DFT results

HSE06 run on α-Al2O3, lanthanum–copper defect pair (La_Al–Cu_i), charge +3, spin 1, about C1 symmetry, nucleus: Al with 6 O at 1.80 to 1.98 Å and 1 Cu at 2.27 Å, 2.27 Å from the atom with the most spin finished: quadrupole coupling eQVzz/h of ²⁷Al = -1.04 MHz, field-gradient asymmetry η = 0.40, net spin on the atom (in its Voronoi cell) = -0.007 electrons, net s spin on the atom (in its PAW sphere) = -0.001 electrons, net p spin on the atom (in its PAW sphere) = -0.002 electrons, net d spin on the atom (in its PAW sphere) = -0.001 electrons
DD-PBE0 on HSE06 geometries run on wurtzite AlN (space group P63mc), Ca on Al's site next to Sc on Al's site, charge +1, spin 1, about Cs symmetry, nucleus: Al with 4 N at 1.85 to 1.94 Å, 1.94 Å from the atom with the most spin, mean of 2 alike finished: quadrupole coupling eQVzz/h of ²⁷Al = 9.53 MHz, net spin on the atom (in its Voronoi cell) = -0.001 electrons